First-principles data

Formula & System & Method & Remark & Result \\
\hline
gaseous PMe2(iPr) & - & PBE0-D3(BJ) & - & dipole moment of the molecule, μ 1.34 D; highest occupied molecular orbital (HOMO) energy -6.28 eV; computed HOMO-LUMO separation 6.11 eV; ZPE correction to the electronic energy 445.0 kJ mol⁻¹; standard molar entropy at 298 K 380 J/(mol K); strongest IR band position (harmonic) 3037 cm⁻¹ \\
amorphous InGaZnO4 (cooled at 3 K/ps) & Ga atom (neighbours O at 1.80, 1.82, 1.84 and 1.93 Å; nearest metal In at 2.98 Å; 2.61 Å from the defect) at interstitial H (charge 0; as H on metal; nearest metals Zn at 1.8 Å, Ga at 2.1 Å, Ga at 2.4 Å, Ga at 2.6 Å and Ga at 3.3 Å) & LAK on r²SCAN geometries & a learned potential made the glass; the structure isn't a minimum in HSE06; this form is never the stable one in HSE06 & s-orbital spin population in the atom's PAW sphere -0.001 electrons; l = 1 projected spin population in the atom's PAW augmentation sphere -0.003 electrons; d-orbital spin population in the atom's PAW sphere 0.000 electrons \\
free-standing (0001) film of 4 cation layers cut from hexagonal (P-3m1) La2O3 & indexed on a 3.9 × 3.9 × 6.1 Å cell, bare & r²SCAN+rVV10 & not checked against measurements & d_1,2 (cation layers numbered from the surface, mean of both surfaces) 2.988 Å; d_2,3 (cation layers numbered from the surface, mean of both surfaces) 3.099 Å \\
amorphous SiO$_2$ with 4.1 OH per 100 Å² of surface & reaction O-H* + SiMe2(nOct)(NMe2) → O-SiMe2(nOct)* + HNMe2 (SiMe2(nOct)(NMe2) = (dimethylamino)dimethyl(octyl)silane), 2.90 nm² cell, gas at 10 Pa & transition-state theory on rev-vdW-DF2//r²SCAN+rVV10 & this method missed its lab check on sticking probabilities; a lower path may exist; no saddle was found; one patch of a glass that a learned potential made; the slab has a lower form & log10 of the reaction probability per surface collision at 250 °C -4.0 \\
the reaction BOC(CF3)(CHC(CF3)(O))* → hfac* + B* on Ir(211) & hfac: hexafluoroacetylacetonate & RPBE//rev-vdW-DF2 & not checked against measurements & reaction energy E$_{rxn}$, non-interacting separate adsorbates -0.08 eV \\
electron-attachment-induced cleavage of vapor-phase FeH$_2$ into neutral FeH and the atomic hydrogen anion & - & B2GP-PLYP-D3(BJ)//ωB97X-D3(BJ) & not checked against measurements; spin-contaminated & 0 K thermochemical threshold energy 2.56 eV \\
RP-phase Ba$_2$TiO$_4$ & (001) film at +2% biaxial strain, space group Cmcm, the ideal Ruddlesden-Popper cell's axes a ≤ b, single domain at 0 K and fixed strain & DFT-PBEsol & the same calculation in r2SCAN+rVV10 missed its lab check & effective dielectric constant perpendicular to the film plane over a ±1 MV/cm field range 19.3; induced polarization along the film normal at E = 1 MV/cm 1.62 μC/cm²; dielectric energy storage density under a field of 1 MV/cm perpendicular to the film 0.81 J/cm³ \\
(10$\bar{1}$0) surface of AlN with one NH$_2$ group bonded to each outermost aluminum and one hydrogen atom to each outermost nitrogen & band of the bend of NH bonded to Al and Hf (mixed with the rock of NH2 bonded to Al; the lower in wavenumber of 2 such; one mode per cell) at the reacting site after the step N-H* + Hf(NMe2)4 → N-Hf(NMe2)3* + HNMe2, 0.9 nm² cell & DFT-PBEsol & not checked against measurements; the product may have lower forms; rough, from few k-points & integrated IR absorption intensity per cell, summed over both in-plane polarisations 70 km/mol \\
bare β-Si3N4(0001) & surface N atom (bonded to 2 Si, and to Zn of the adsorbate; 0.2 Å below the adsorbate-free surface's top heavy atom; N-Si 1.63 to 1.74 Å, N-adsorbate Zn 2.17 Å) beside reacted ZnEt2 (split into C2H5Zn (on N and Si) and C2H5 (on Si)), coverage 0.67 per nm² & PBEsol ΔSCF on r²SCAN+rVV10 geometries & its lab check passed, but had no case like this; the surface is metastable, as it has a lower form; other products may be lower & N 1s core-level binding energy (CLBE, from the surface's pre-adsorption vacuum level, aligned to one measured peak) 402.98 eV; N 1s binding energy shift relative to the substrate peak 0.17 eV \\
gas-phase reaction TiCl3(OtBu) → TiCl2(OtBu) + Cl & - & a collision-limit estimate on PBE0-D3(BJ) & not checked against measurements & log10 of the upper limit to the high-pressure-limit rate constant (s⁻¹) at 200 °C -25.2; log10 of the upper limit to the high-pressure-limit rate constant (s⁻¹) at 300 °C -17.7; log10 of the upper limit to the high-pressure-limit rate constant (s⁻¹) at 400 °C -12.5 \\
gas-phase dissociative ionization e⁻ + HNEtMe → NEtMe⁺ (rearranged) + H + 2 e⁻ & parent molecule: ethylmethylamine & PBE0-D3(BJ)//ωB97X-D3(BJ) & - & 0 K thermochemical threshold energy 9.05 eV \\
the gas-phase dissociative electron attachment e⁻ + GeH2(NH2)2 → GeH2(NH2) + NH2⁻ & - & CCSD(T)//ωB97X-D3(BJ) & not checked against measurements & 0 K thermochemical threshold energy 2.92 eV \\
dissociative electron capture by gaseous SiFBr$_2$I to give SiFBr$_2$⁻ and atomic iodine & - & CCSD(T)//ωB97X-D3(BJ) & not checked against measurements & 0 K thermochemical threshold energy 0.10 eV \\
amorphous In-Ga-Zn-O (In:Ga:Zn = 1:1:2) & Zn atom (neighbours O at 1.98, 1.98, 2.00 and 2.27 Å; nearest metal Ga at 2.83 Å; 2.04 Å from the defect) at an O vacancy (charge +1; the missing O was bonded to 1 In and 2 Zn; nearest metals Zn at 2.0 Å, Zn at 2.3 Å, In at 2.3 Å, Ga at 3.3 Å and Ga at 3.5 Å) & DFT-r2SCAN & a learned potential made the glass; it may ionize in a larger cell; this form is never the stable one in HSE06 & s-orbital spin population in the atom's PAW sphere 0.014 electrons; l = 1 projected spin population in the atom's PAW augmentation sphere 0.005 electrons; d-orbital spin population in the atom's PAW sphere 0.002 electrons \\
interface model 3 of SiO$_2$ on Si(001) & Si dangling bond (backed by three Si, a model of the Pb1 centre) with added F near the interface, 1.1 Å into the Si from interface 1 & DFT-HSE06 & one site in one model; the site was built around H, so may be tight; a lower structure may be missing; not checked against measurements & binding energy ΔE$_b$ at E$_F$ − E$_V$(Si) = 0 (reference: F interstitial 8.1 Å into the Si, positive for a bound state) 1.92 eV; energy released on capture of an interstitial F atom from 8.1 Å inside the Si with the Fermi level midway between the VBM and CBM of Si 2.60 eV; binding energy with respect to the fluorine interstitial 8.1 Å deep in the silicon (positive when bound) for a Fermi level at the silicon conduction band edge 2.68 eV \\
amorphous InZnO_x (In/Zn = 5/1) & O atom (bonded to 3 In; 3.64 Å from the defect) at an O vacancy holding one H (charge +1; as H on metal; the missing O was bonded to 4 In; nearest metals In at 2.0 Å, In at 2.2 Å, In at 2.8 Å, In at 3.0 Å and In at 3.6 Å) & DFT-r2SCAN & such values missed their lab check; a learned potential made the glass & ¹⁷O quadrupole coupling C_Q (eQV_zz/h) 3.59 MHz; EFG asymmetry parameter η 0.06 \\
wet-etch step in which HF in water breaks the Si-N bond of the SiCN cluster model Si(OH)$_3$-NHSi(CH$_3$)$_3$ & 3 further explicit waters, etchant at 1 mol/L, associative path & PBE0-D3(BJ)/SMD//B3LYP-D4 & this method missed its lab check & reactant-complex free energy at 25 °C, referenced to the free reactants 5.0 kJ mol⁻¹; first transition-state free energy referenced to the reactants at infinite separation (silicon–fluorine bond formation, 25 °C) 28.0 kJ mol⁻¹; G$_{rel}$ of the intermediate (adduct, 25 °C, separated reactants as reference) -16.5 kJ mol⁻¹; Gibbs energy of the Si–N cleavage transition state (TS2) at 25 °C measured from the reactants at infinite separation -0.3 kJ mol⁻¹; Gibbs energy ΔG of the post-reactive complex relative to the reactants at infinite separation (25 °C) -39.2 kJ mol⁻¹ \\
wurtzite Al$_{0.75}$Sc$_{0.25}$N doped with 16.7% La on the cation sites & (0001) film at 0% biaxial strain, one quasi-random Al28Sc12La8N48 cell & r²SCAN+rVV10 & not checked against measurements & low-frequency dielectric constant for E ⊥ c, clamped cell 12.76; static relative permittivity ε$_r$ along c at constant strain 16.04 \\
initially unpassivated molybdenum (110) surface with chlorine adsorbed to an areal density of 14.3 atoms/nm² & removal of one surface atom as MoCl3(g), 0.84 nm² cell & rev-vdW-DF2//r²SCAN+rVV10 & not checked against measurements; a rebuilt layer, which a real surface needn't reach; an upper bound & lowest-energy removal cost among the sites examined, any ligands taken off the surface 1.21 eV \\
Si dangling bond back-bonded to two Si atoms and one O atom near the interface of the HfO$_2$/nitrided SiO$_2$/Si(001) stack & 0.4 Å into the Si from interface 1, the upper (001) face of Si against SiO2 & DFT-HSE06 & one site in one model & integrated spin density in charge state 0 1 Bohr magnetons; length of the shortest bond formed by the Si atom, with O, charge state 0 1.66 Å; intrinsic atomic orbital (IAO) partial charge of Si in charge state 0 0.55 e; max. Hirshfeld spin per atom (Si, q = 0) 0.58 Bohr magnetons \\
single gas-phase pair of neutral Na and Al atoms & lowest electronic state found, relative to the separate atoms & scalar-relativistic PBE0 & not checked against measurements & interatomic potential energy U(r) at r = 0.8 Å 93.61 eV; interatomic potential energy U(r) at r = 0.9 Å 57.38 eV; interatomic potential energy U(r) at r = 1 Å 36.60 eV; interatomic potential energy U(r) at r = 1.1 Å 24.39 eV; interatomic potential energy U(r) at r = 1.2 Å 16.95 eV; interatomic potential energy U(r) at r = 1.3 Å 12.22 eV \\
the aqueous cleavage of the Si-N bond of Si(OH)3-NHSiF3 (a cluster model of silicon nitride) by F⁻ & 3 further explicit waters, etchant at 1 mol/L, associative path & LC-ωPBE-D3(BJ)/SMD//B3LYP-D4 & this method missed its lab check; the change with temperature is unreliable; ωB97M-V's Si-N barriers are far below those from measured etch rates & log10(k$_{Eyring}$/s⁻¹) per bond at 80 °C with 1 mol/L etchant -0.9 \\
TiCl$_3$⁻ formation through loss of neutral O$_2$CH in DEA to gaseous TiCl$_3$(O$_2$CH) & - & PBE0-D3(BJ)//ωB97X-D3(BJ) & not checked against measurements & 0 K thermochemical threshold energy 1.76 eV \\
Σ3 (110) twist grain boundary in rock-salt TiN & - & DFT-PBEsol & not checked against measurements & ideal work of separation 3.26 J/m² \\